Computed values

Within WC, GdYPt₂Bi₂ in R3m, rhombohedral is found to have a net moment of 1.2 μB per atom.

Within r2SCAN+rVV10, HfZr₂VS₈ in Amm2, orthorhombic is found to have a net moment of 0.1 μB per atom.

Within GGA-PBE, CoFe in Fd-3m is found to have a net moment of 2.1 μB per atom. Experiment gives CoFe (phase not stated) a saturation moment per atom of 2.4 μB (293 K).

ErNi₄Ag in F-43m, cubic was studied in r²SCAN (remark: doubtful), where its net moment equals 0.7 μB per atom.

Ti3VO8 in Immm was studied in GGA-PBE, where its net moment equals 0.1 μB per atom.

Co₃Al₂GeO₈ in Imm2, orthorhombic was studied in r²SCAN, where its net moment equals 0.2 μB per atom.

Within GGA-PBEsol, layered Li₂MnO₃ (+0.75% uniaxial deformation along [100]) (remark: not the ground state) is found to have a net moment of 0.5 μB per atom.

Within PBE+U, Fe₂Bi₃O₇ in Cc, monoclinic is found to have a net moment of 0.1 μB per atom.